{"compound": "the gas-phase ion-pair formation e⁻ + B(NMe2)2 → B(NMe2)⁺ + NMe2⁻ + e⁻", "method": "B2GP-PLYP-D3(BJ)//ωB97X-D3(BJ)", "remark": "not checked against measurements", "thermochemical threshold E_th(0 K) [eV]": 11.07}
{"compound": "electron-induced cleavage of a free AsH(SiH3) molecule into neutral AsH, the SiH3⁺ fragment ion and 2 outgoing electrons", "method": "r²SCAN-D4//ωB97X-D3(BJ)", "remark": "not checked against measurements", "thermochemical threshold E_th(0 K) [eV]": 10.87}
{"compound": "the gas-phase dissociative ionization e⁻ + Ge(OH)(OtBu) → Ge(OH) + OtBu⁺ (rearranged) + 2 e⁻", "method": "PBE0-D3(BJ)//ωB97X-D3(BJ)", "remark": "not checked against measurements", "thermochemical threshold E_th(0 K) [eV]": 9.78}
{"compound": "gas-phase dissociative ionization e⁻ + WO2(OEt)2 → WO2(OEt)⁺ + OEt + 2 e⁻", "method": "B2GP-PLYP-D3(BJ)//ωB97X-D3(BJ)", "remark": "not checked against measurements; a structure keeps a stray imaginary mode", "thermochemical threshold E_th(0 K) [eV]": 13.14}
{"compound": "gas-phase dissociative ionization e⁻ + SeH(NMe2) → SeH + NMe2⁺ + 2 e⁻", "method": "CCSD(T)//ωB97X-D3(BJ)", "remark": "not checked against measurements; a ground state's spin is unsure; the ion is taken intact, though it has a lower isomer", "thermochemical threshold E_th(0 K) [eV]": 11.00}
{"compound": "the gas-phase dissociative electron attachment e⁻ + Al(vinyl)Cl → Al(vinyl) + Cl⁻", "method": "B2GP-PLYP-D3(BJ)//ωB97X-D3(BJ)", "remark": "not checked against measurements", "thermochemical threshold E_th(0 K) [eV]": 0.07}
{"compound": "electron-induced dipolar dissociation of gaseous Si2Cl6 into Cl⁻ and Si(SiCl3)Cl2⁺", "method": "r²SCAN-D4//ωB97X-D3(BJ)", "remark": "not checked against measurements", "thermochemical threshold E_th(0 K) [eV]": 8.55}
{"compound": "the gas-phase ion-pair formation e⁻ + GeCl2(OH) → GeCl(OH)⁺ + Cl⁻ + e⁻", "method": "B2GP-PLYP-D3(BJ)//ωB97X-D3(BJ)", "remark": "not checked against measurements", "thermochemical threshold E_th(0 K) [eV]": 8.24}
{"compound": "gas-phase dissociative electron attachment e⁻ + Mo(NtBu) → Mo⁻ + NtBu", "method": "ωB97M-V//ωB97X-D3(BJ)", "remark": "not checked against measurements; a ground state's spin is unsure", "thermochemical threshold E_th(0 K) [eV]": 2.72}
{"compound": "gas-phase ion-pair formation e⁻ + Hf(OMe)4(CO) → Hf(OMe)3(CO)⁺ + OCH3⁻ + e⁻", "method": "PBE0-D3(BJ)//ωB97X-D3(BJ)", "remark": "not checked against measurements", "thermochemical threshold E_th(0 K) [eV]": 8.44}
{"compound": "gas-phase dissociative electron attachment e⁻ + MoCpMe → MoMe + Cp⁻", "method": "ωB97M-V//ωB97X-D3(BJ)", "remark": "not checked against measurements", "thermochemical threshold E_th(0 K) [eV]": 1.55}
{"compound": "SiF⁺ + CF3⁻ channel in the electron-impact ion-pair dissociation of gas-phase Si(CF3)F", "method": "CCSD(T)//ωB97X-D3(BJ)", "remark": "not checked against measurements", "thermochemical threshold E_th(0 K) [eV]": 8.62}
{"compound": "gas-phase dissociative electron attachment e⁻ + TeCl(OMe) → TeCl + OCH3⁻", "method": "ωB97M-V//ωB97X-D3(BJ)", "remark": "not checked against measurements", "thermochemical threshold E_th(0 K) [eV]": 0.67}
{"compound": "e + IrBr(CO)3 → Br + Ir(CO)3+ + 2e (dissociative ionization, gas phase)", "method": "r²SCAN-D4//ωB97X-D3(BJ)", "remark": "not checked against measurements", "thermochemical threshold E_th(0 K) [eV]": 11.41}
{"compound": "gas-phase dissociative electron attachment e⁻ + Ni(MeCp)H → Ni(MeCp)⁻ + H", "method": "PBE0-D3(BJ)//ωB97X-D3(BJ)", "remark": "not checked against measurements; a ground state's spin is unsure", "thermochemical threshold E_th(0 K) [eV]": 2.12}
{"compound": "the gas-phase dissociative ionization e⁻ + SnFCl3 → SnCl3 + F⁺ + 2 e⁻", "method": "B2GP-PLYP-D3(BJ)//ωB97X-D3(BJ)", "remark": "not checked against measurements", "thermochemical threshold E_th(0 K) [eV]": 21.91}
{"compound": "the gas-phase ion-pair formation e⁻ + RuBr → Ru⁺ + Br⁻ + e⁻", "method": "CCSD(T)//ωB97X-D3(BJ)", "remark": "not checked against measurements; an atom's spin-orbit lowering may be too small", "thermochemical threshold E_th(0 K) [eV]": 7.13}
{"compound": "gas-phase dissociative ionization e⁻ + WCp → W + Cp⁺ + 2 e⁻", "method": "r²SCAN-D4//ωB97X-D3(BJ)", "remark": "not checked against measurements; a ground state's spin is unsure; a structure keeps a stray imaginary mode", "thermochemical threshold E_th(0 K) [eV]": 11.38}
{"compound": "the gas-phase dissociative electron attachment e⁻ + GaMe(NH2) → GaMe + NH2⁻", "method": "r²SCAN-D4//ωB97X-D3(BJ)", "remark": "not checked against measurements", "thermochemical threshold E_th(0 K) [eV]": 1.65}
{"compound": "electron-induced dipolar dissociation of gaseous SiH2FBr into F⁻ and SiH2Br⁺", "method": "PBE0-D3(BJ)//ωB97X-D3(BJ)", "remark": "not checked against measurements", "thermochemical threshold E_th(0 K) [eV]": 10.91}
{"compound": "gas-phase negative ion formation via e⁻ + SiF3(SH) → SiF2(SH)⁻ + F", "method": "CCSD(T)//ωB97X-D3(BJ)", "remark": "not checked against measurements", "thermochemical threshold E_th(0 K) [eV]": 4.59}
{"compound": "gas-phase ion-pair dissociation e⁻ + NiPr → (CH3)2CN⁺ (rearranged) + H⁻ + e⁻", "system": "parent molecule: isopropylnitrene", "method": "r²SCAN-D4//ωB97X-D3(BJ)", "remark": "not checked against measurements", "thermochemical threshold E_th(0 K) [eV]": 6.87}
{"compound": "gas-phase DEA channel Co(CO)(NO)(N2) + e⁻ → Co(CO)(N2) + NO⁻", "method": "B2GP-PLYP-D3(BJ)//ωB97X-D3(BJ)", "remark": "not checked against measurements; the double hybrid and the other functionals disagree; spin-contaminated", "thermochemical threshold E_th(0 K) [eV]": 0.55}
{"compound": "electron-induced dipolar dissociation of gaseous TeCl(NCO) into Cl⁻ and Te(NCO)⁺", "method": "PBE0-D3(BJ)//ωB97X-D3(BJ)", "remark": "not checked against measurements", "thermochemical threshold E_th(0 K) [eV]": 7.72}
{"compound": "gas-phase dissociative electron attachment e⁻ + Nb(vinyl)F4 → NbF4⁻ + C2H3", "method": "PBE0-D3(BJ)//ωB97X-D3(BJ)", "remark": "not checked against measurements", "thermochemical threshold E_th(0 K) [eV]": 1.28}
{"compound": "gas-phase ion-pair formation e⁻ + AlH2(NMe2) → AlH2⁺ + NMe2⁻ + e⁻", "method": "r²SCAN-D4//ωB97X-D3(BJ)", "remark": "not checked against measurements", "thermochemical threshold E_th(0 K) [eV]": 10.65}
{"compound": "gas-phase dissociative electron attachment e⁻ + GeH(OMe)3 → GeH(OMe)2⁻ + OCH3", "method": "r²SCAN-D4//ωB97X-D3(BJ)", "remark": "not checked against measurements", "thermochemical threshold E_th(0 K) [eV]": 1.57}
{"compound": "gas-phase reaction e + AsO2Br → AsOBr + O⁺ + 2e", "method": "B2GP-PLYP-D3(BJ)//ωB97X-D3(BJ)", "remark": "not checked against measurements", "thermochemical threshold E_th(0 K) [eV]": 16.48}
{"compound": "gas-phase reaction e + FeOBr2 → FeBr2 + O⁺ + 2e", "method": "ωB97M-V//ωB97X-D3(BJ)", "remark": "not checked against measurements; unsure, as CCSD(T) disagrees; the double hybrid and the other functionals disagree", "thermochemical threshold E_th(0 K) [eV]": 15.66}
{"compound": "the gas-phase dissociative ionization e⁻ + RhMe2 → RhMe⁺ + CH3 + 2 e⁻", "method": "B2GP-PLYP-D3(BJ)//ωB97X-D3(BJ)", "remark": "not checked against measurements; spin-contaminated", "thermochemical threshold E_th(0 K) [eV]": 10.39}
{"compound": "e + SF4Br → Br + SF4+ + 2e (dissociative ionization, gas phase)", "method": "B2GP-PLYP-D3(BJ)//ωB97X-D3(BJ)", "remark": "not checked against measurements; a species has a lower, rearranged form; the neutral has a lower form", "thermochemical threshold E_th(0 K) [eV]": 10.94}
{"compound": "gas-phase dissociative ionization e⁻ + Hf(NMe2)4 → Hf(NMe2)3⁺ + NMe2 + 2 e⁻", "method": "r²SCAN-D4//ωB97X-D3(BJ)", "remark": "not checked against measurements", "thermochemical threshold E_th(0 K) [eV]": 9.09}